Formula	Symmetry	System	Functional	Remark	Result
Mg3CrV16O36	P1	-	r²SCAN+U	-	density 3.87 g/cm³; energy above competing phases 79 meV/atom
MgZrO3	R3c	-	evGW0	-	computed band gap 7.6 eV
Mg2Pd8Sb	C2/m	-	DFT (r2SCAN)	-	bulk modulus 141 GPa
As1 Ba1 Pt5	P4/mmm	-	DFT (r2SCAN)	-	shear modulus 27 GPa; Young's modulus 75 GPa
Sb1 Sc5 Se4	R-3m	-	DFT (r2SCAN)	-	magnetic moment 0.0 μB/atom
Hf1 La2 O5	Pnma	-	DFT (r2SCAN)	-	density 6.79 g/cm³; energy above competing phases 30 meV/atom; cohesive energy 7.32 eV/atom
CrB-type NbB	-	-	DFT (r2SCAN)	-	shear modulus 210 GPa; Young's modulus 501 GPa
Hf3 In1 N2(0001)	P6_3/mmc	-	the study of adsorption in HSE06+D4 (starting from r²SCAN's structures)	-	adsorption energy of H by HSE06+D4 -1.585 eV
Nb2 O24 P6 Sn1 Zr1	R3	-	r²SCANh	-	computed least direct gap 4.55 eV; computed band gap with spin-orbit coupling 4.51 eV; density 3.25 g/cm³; energy above competing phases 1 meV/atom
orthorhombic SrZrO3	Pnma	-	DFT (r2SCAN)	-	elongation of the equilibrium shape 1.02; flatness of the equilibrium shape 1; share of the equilibrium shape on its main form of face 39.8 %; mean surface energy of the equilibrium shape 1.30 J/m²; formation energy of a 5 nm particle -3.448 eV per atom; sphericity of the equilibrium shape 0.94
Au1 Gd1	Cmcm	-	DFT (r2SCAN)	-	largest atomic moment 7.14 μB; magnetisation 0.00 T; size of the spin polarisation at Fermi level 0.00 %; lead of parallel spins over the best other order -19 meV per magnetic atom
Al5 Sb3 Te3	Pmm2	neutral Te vacancy, Te-rich	r²SCAN+rVV10	-	formation energy 2.3 eV
As4 Se4	P2_1/c	-	an optimally tuned hybrid (PBE-based)	-	tuned share of exact exchange at short range 29.2 %; spread of the Wannier function that it's tuned on 2.48 Å²
C1 Hf4 N3	R-3m	-	r²SCAN-L	-	formation energy -1.6 eV/atom
ZrTa3C4	I4/mmm	(100) surface	BEEF-vdW, on RPBE's structures	-	adsorption energy of H by BEEF-vdW 0.16 eV
rock-salt TiN	Fm-3m	(100) surface	RPBE	on (100), O next to Ti, H to N and Ti	barrier to splitting gaseous H2O in RPBE 0.22 eV; barrier to splitting adsorbed H2O in RPBE 0.43 eV; transition-state energy for splitting H2O in RPBE 0.22 eV
In1 O6 Ru1 Sr2	P2_1/c	He interstitial	DFT (r2SCAN)	-	binding energy of one added He atom -1.48 eV; volume that one added He atom takes up 3.9 Å³; change of the cell's net moment with one He atom added 0.00 μB
Ca3Cu2O5	Immm	-	r²SCAN+rVV10	-	formation energy -2.3 eV/atom
Pt1 Se32 Te7(110)	P1	-	r²SCAN+rVV10	perhaps lowered by a distortion	surface energy 0.2 J/m2
Ca1 O3	Aea2	substitutional Ge impurity at the O site	r²SCAN, against HSE06's band edges	-	defect's deepest level, from the nearer band edge 1.96 eV
Nd1 Rb1 Se3 Zn1	Cmcm	-	DFT (r2SCAN)	4f moments left out	magnetic moment 0.0 μB/atom
Ga1 O6 Pr3	Cmc2_1	-	DFT (r2SCAN)	-	density 6.38 g/cm³; energy above competing phases -18 meV/atom
L12 LuAl3(211)	-	-	DFT (r2SCAN)	-	work function 3.9 eV
Cu8TiSn3S12	P1	-	B3LYP	-	volume 21 Å³/atom